DFT results

Co3GaGe2 in P6/mmm, no. 191; DFT (r2SCAN); mean atoms-in-molecules (AIM) basin volume for Co 11.7 Å³; mean atoms-in-molecules (AIM) basin volume for Ga 16.3 Å³; mean atoms-in-molecules (AIM) basin volume for Ge 15.5 Å³
Ni2IrPdAl4 in R-3m, no. 166; DFT (r2SCAN); mean atoms-in-molecules (AIM) basin volume for Ni 15.4 Å³; mean atoms-in-molecules (AIM) basin volume for Ir 27.5 Å³; mean atoms-in-molecules (AIM) basin volume for Pd 23.1 Å³; mean atoms-in-molecules (AIM) basin volume for Al 5.5 Å³
Mg3MnI8 in R-3m, no. 166; r²SCAN+U+rVV10; mean atoms-in-molecules (AIM) basin volume for Mg 6.5 Å³; mean atoms-in-molecules (AIM) basin volume for Mn 13.6 Å³; mean atoms-in-molecules (AIM) basin volume for I 47.1 Å³
HI8 in P-1; r²SCAN+rVV10; mean atoms-in-molecules (AIM) basin volume for H 5.1 Å³; mean atoms-in-molecules (AIM) basin volume for I 42.9 Å³